First-principles data

When CsLaMgI6 (P312) is calculated with r²SCAN+rVV10, the electron DOS effective mass is 13 m0, the 300 K effective density of conduction-band states N_C is 1.2e+21 cm⁻³, the energy separation to the next conduction band is 0.00 eV, the effective hole mass is 4.2 m0, the density-of-states mass m_d* for holes is 10 m0 and the effective density of states for holes at T = 300 K is 8.5e+20 cm⁻³.